Calculated properties

Compound  Space group  Case  Theory  Remark  Result
MgO  Fm-3m  Pt on Mg's site, charge +2, no free-carrier scattering  PBEsol (partly with r²SCAN force constants) + T-matrix and Boltzmann transport  the same calculation in r2SCAN missed its lab check on dopants that give free carriers; the defect's scattering is probably a little low  phonon thermal conductivity at 300 K and a defect density of 1 × 10¹⁷ cm⁻³ 54.2 W m-1 K-1; lattice thermal conductivity (LTC) with 1 × 10^18 defects/cm^3 at T = 300 K 53.8 W m-1 K-1; lattice thermal conductivity at 300 K for a defect concentration of 1 × 10¹⁹ cm⁻³ 50.6 W m-1 K-1; lattice thermal conductivity (LTC) with 1 × 10^20 defects/cm^3 at T = 300 K 35.6 W m-1 K-1; phonon thermal conductivity at 300 K and a defect density of 1 × 10²¹ cm⁻³ 12.8 W m-1 K-1
3C-SiC  -  silver substitutional on carbon, +3 charge state, excluding phonon scattering by free carriers  r²SCAN + T-matrix and Boltzmann transport  this method missed its lab check on dopants that give free carriers; the defect's scattering is probably a little low; rough, as it's largely extrapolated to long waves  phonon thermal conductivity at 300 K and a defect density of 1 × 10²¹ cm⁻³ 48.6 W m-1 K-1
monoclinic HfO₂  P2₁/c  phosphorus substitutional on hafnium, defect charge +1, P in a relaxed off-site position, scattering by free carriers excluded, 1e20 defects per cm³, mean over crystal directions  PBEsol (partly with r²SCAN force constants) + T-matrix and Boltzmann transport  the same calculation in r2SCAN missed its lab check on dopants that give free carriers; the defect's scattering is probably a little low; the host's anharmonic force constants fit less well than usual  300 K lattice thermal conductivity with phonon MFPs boundary-limited to 20 nm 4.12 W m-1 K-1; 300 K lattice thermal conductivity with phonon MFPs boundary-limited to 100 nm 5.77 W m-1 K-1; 300 K lattice thermal conductivity with phonon MFPs boundary-limited to 1000 nm 7.75 W m-1 K-1
InP  -  V_In, -3 charge state, excluding phonon scattering by free carriers  PBEsol (partly with r²SCAN force constants) + T-matrix and Boltzmann transport  the same calculation in r2SCAN missed its lab check on dopants that give free carriers; the defect's scattering is probably a little low; the change in the bonds probably reaches beyond the atoms calculated; rough, as it's largely extrapolated to long waves; from a small supercell, whose images affect the defect strongly; a lower structure may have been missed; this charge state may not be the stable one  phonon thermal conductivity at 300 K and a defect density of 1 × 10²¹ cm⁻³ 4.24 W m-1 K-1